Computed values

r2SCAN meta-GGA predicts that La2Rh3Ir2B4 (Fmmm) has an interband ε2 (3 eV) of 13 and an interband ε2 (5 eV) of 9.8.

r2SCAN+U predicts that Cs3Li2CeBr8 (P-3m1) has an electrons per atom (filled shells, Cs 5p) of 6.0, a band centre from the valence band top (filled shells, Cs 5p) of -7.60 eV, an electrons per atom (filled shells, Ce 5d) of 1.7, an electrons per atom (filled shells, Ce 4f) of 1.2, a band centre from the valence band top (filled shells, Ce 4f) of -0.16 eV and an electrons per atom (filled shells, Br 4p) of 5.6.

HSE06 hybrid DFT predicts that Li2VO2F2 (Cm) has a theoretical least direct gap of 2.72 eV.

r2SCAN meta-GGA predicts that Pd5GeSb (P4/mmm) has a states at the Fermi level per eV per atom of its element (Pd 4d) of 0.27, a states at the Fermi level per eV per atom of its element (Ge 4s) of 0.093, a states at the Fermi level per eV per atom of its element (Ge 4p) of 0.15, a states at the Fermi level per eV per atom of its element (Sb 5s) of 0.047 and a states at the Fermi level per eV per atom of its element (Sb 5p) of 0.74.

r2SCAN meta-GGA predicts that LiInNb3Cl9 (P-1) has a nearest neighbours (Li–Cl) of 2.36 Å, a nearest neighbours (Nb–Cl) of 2.45 Å and a nearest neighbours (In–Cl) of 3.19 Å.

r2SCAN meta-GGA gives NbNiIr2 (P4/mmm) a states at the Fermi level per eV per atom of its element (Nb 4d) of 0.18, a states at the Fermi level per eV per atom of its element (Ni 3d) of 0.41 and a states at the Fermi level per eV per atom of its element (Ir 5d) of 0.39.

HSE06 hybrid DFT predicts that Mn2FeAlO6 (P1) has a theoretical band gap of 1.77 eV.

r2SCAN meta-GGA gives Y8C3NSe3 (R-3m) a states at the Fermi level of 0.25 per eV per atom.